Simulation summary

DFT-r2SCAN gives CaMg6Y (space group P-6m2) a density of states within about 0.2 eV of the Fermi level of 0.690 states/eV per atom. OFR2 gives Ta4Mo (space group R-3m) (+0.75% uniaxial strain along [11-20]) a density of states within about 0.2 eV of the Fermi level of 1.055 states/eV per atom, an energy relative to the unstrained cell of 0.488 meV/atom and a uniaxial stress, positive in tension of 1.292 GPa. MS-B86bl gives Y2CrN (space group R-3m) ((0001) in-plane biaxial strain of -1.5%) a density of states within about 0.2 eV of the Fermi level of 0.619 states/eV per atom, a mean Fermi velocity of 2.783 10⁵ m/s, a spin polarisation near the Fermi level of 7.53 %, a largest spin moment on one atom of 3.889 μB, an energy relative to the unstrained cell of 5.180 meV/atom and a mean in-plane stress, positive in tension of -2.721 GPa. DFT-HSE06 gives AlZr3 (space group Pmm2) a density of states within about 0.2 eV of the Fermi level of 0.762 states/eV per atom and a mean Fermi velocity of 2.820 10⁵ m/s. DFT-HSE06 gives WRu (space group Cmmm) (in the TaRu lattice) a density of states within about 0.2 eV of the Fermi level of 0.272 states/eV per atom and a mean Fermi velocity of 5.749 10⁵ m/s. N12 predicts that HfGeP (space group P4/nmm) has a density of states within about 0.2 eV of the Fermi level of 0.298 states/eV per atom. r2SCAN+D3(BJ)+SOC predicts that CaZn3Au4 (space group P4/mmm) has a density of states within about 0.2 eV of the Fermi level of 0.303 states/eV per atom. DFT-r2SCAN predicts that Ru5Ni (space group P-6m2) (at 20 GPa) has a density of states within about 0.2 eV of the Fermi level of 0.850 states/eV per atom. DFT-r2SCAN gives Rh2AgGe (space group P4/mmm) a density of states within about 0.2 eV of the Fermi level of 0.627 states/eV per atom and a mean Fermi velocity of 2.972 10⁵ m/s. DFT-r2SCAN gives Hf2ZrSe2Te4 (space group P3m1) (+1.6% uniaxial strain parallel to [11-20]) a density of states within about 0.2 eV of the Fermi level of 0.139 states/eV per atom. MS-B86bl predicts that TiCoMo (space group Imma) has a density of states within about 0.2 eV of the Fermi level of 1.225 states/eV per atom. DFT-PBEsol gives Rh5Ni (space group P4/mmm) (at 4 GPa) a density of states within about 0.2 eV of the Fermi level of 1.420 states/eV per atom. DFT-r2SCAN gives ZrRuAg2 (space group P4/mmm) a density of states within about 0.2 eV of the Fermi level of 0.143 states/eV per atom, a Drude plasma energy (mean over directions) of 2.514 eV, a Drude plasma energy (in the basal plane) of 2.397 eV, a Drude plasma energy (along c) of 2.733 eV, a resistivity times mean free path, ρλ (mean over directions) of 47.04 10⁻¹⁶ Ω m² and a resistivity times mean free path, ρλ (in the basal plane) of 55.08 10⁻¹⁶ Ω m². MGGAC gives MgInF6 (space group Fm-3m) a density of states within about 0.2 eV of the Fermi level of 1.286 states/eV per atom. rMS-RPBEl gives TiCoPtGa (space group I-4m2) (under 4 GPa pressure) a density of states within about 0.2 eV of the Fermi level of 0.244 states/eV per atom and a mean Fermi velocity of 2.833 10⁵ m/s. DFT-PBEsol predicts that Ba2ScO3 (space group Immm) (+1.5% uniaxial strain parallel to [001]) has a density of states within about 0.2 eV of the Fermi level of 0.136 states/eV per atom, an energy relative to the unstrained cell of 1.603 meV/atom and a uniaxial stress, positive in tension of 1.864 GPa. HISS+SOC predicts that TaWSe3S (space group Pm) ((001) in-plane biaxial strain of +0.75%) has a density of states within about 0.2 eV of the Fermi level of 0.327 states/eV per atom. DFT-r2SCAN predicts that Hf4InGaO2 (space group P-6m2) has a density of states within about 0.2 eV of the Fermi level of 0.529 states/eV per atom. SG4 gives TaSn (space group I4/mmm) a density of states within about 0.2 eV of the Fermi level of 0.767 states/eV per atom and a mean Fermi velocity of 4.001 10⁵ m/s. DFT-PBEsol gives ZrIn2Ga (space group I4/mmm) a density of states within about 0.2 eV of the Fermi level of 0.307 states/eV per atom, a mean Fermi velocity of 7.078 10⁵ m/s, a shear modulus (Hill average) of 63.61 GPa, a Young's modulus (Hill average) of 156.2 GPa, an elastic constant C11 of 162.0 GPa and an elastic constant C12 of 89.81 GPa. HSEsol+SOC predicts that CaAg2AlS4 (space group I-42m) (remark: doubtful: the average over energy may be far from the value at the Fermi level itself, and can even change the other way) has a density of states within about 0.2 eV of the Fermi level of 0.286 states/eV per atom. LDA (VWN) gives Hf3Mo (space group Immm) a density of states within about 0.2 eV of the Fermi level of 0.942 states/eV per atom and a mean Fermi velocity of 3.648 10⁵ m/s. BEEF-vdW gives TiSnTaSe6 (space group P3m1) (+1% biaxial strain in the (10-10) plane) a density of states within about 0.2 eV of the Fermi level of 0.388 states/eV per atom, an energy relative to the unstrained cell of 0.751 meV/atom and a mean in-plane stress, positive in tension of 0.530 GPa. DFT-PBEsol gives Hf3NbPd2 (space group P4mm) a density of states within about 0.2 eV of the Fermi level of 0.646 states/eV per atom, a shear modulus (Hill average) of 51.86 GPa, a Young's modulus (Hill average) of 140.2 GPa, an elastic constant C11 of 235.9 GPa, an elastic constant C12 of 97.95 GPa and an elastic constant C13 of 144.7 GPa. r2SCAN+D3(BJ)+SOC predicts that Zr2Ti3VO2 (space group Imm2) has a density of states within about 0.2 eV of the Fermi level of 0.584 states/eV per atom. DFT-r2SCAN predicts that InAg4Sn (space group C2/m) (on the lattice of AuAg4Sn) has a density of states within about 0.2 eV of the Fermi level of 0.285 states/eV per atom. HISS gives Ti6Cd2Cu (space group Fmmm) (uniaxially strained by +2.25% along [010], zero transverse strain) a density of states within about 0.2 eV of the Fermi level of 0.332 states/eV per atom. DFT (LDA) predicts that NiCo2Si2 (space group P3m1) has a density of states within about 0.2 eV of the Fermi level of 0.726 states/eV per atom. DFT-r2SCAN gives TiVMo2N2 (space group Imm2) a density of states within about 0.2 eV of the Fermi level of 0.494 states/eV per atom, a Drude plasma energy (mean over directions) of 4.340 eV and a resistivity times mean free path, ρλ (mean over directions) of 10.84 10⁻¹⁶ Ω m². DFT-r2SCAN predicts that Mo3TiC4 (space group Cmmm) (in the Nb3TiC4 lattice) has a density of states within about 0.2 eV of the Fermi level of 0.548 states/eV per atom. DFT-r2SCAN predicts that SrCuNiZn2 (space group Cmcm) has a density of states within about 0.2 eV of the Fermi level of 0.499 states/eV per atom. WC predicts that FeAu5 (space group Cmmm) (in the PdAu5 lattice) has a density of states within about 0.2 eV of the Fermi level of 0.865 states/eV per atom, a spin polarisation near the Fermi level of -67.18 % and a largest spin moment on one atom of 3.194 μB.